Computed values

| Compound | Symmetry | System | Theory | Remark | Result |
|---|---|---|---|---|---|
| tetragonal In<sub>6</sub>AsSb<sub>5</sub> | P4mm | - | HSE03 | doubtful | density of states within about 0.4 eV of the Fermi level 0.260 states/eV per atom |
| tetragonal tetratantalum hafnium pentacarbide (HfTa<sub>4</sub>C<sub>5</sub>) | I4/m | (110) facet, d<sub>slab</sub> = 10.0 Å | DFT-HSE06 | - | work function 3.75 eV |
| monoclinic HfZr<sub>2</sub>TaSe<sub>8</sub> | P2/m | - | rVV10 | - | lattice constant a 6.483 Å; lattice constant b 3.733 Å; lattice constant c 12.41 Å |
| cubic InNiGe | F-43m | - | PET-OMat-S (machine-learned potential) | - | bulk modulus 96 GPa |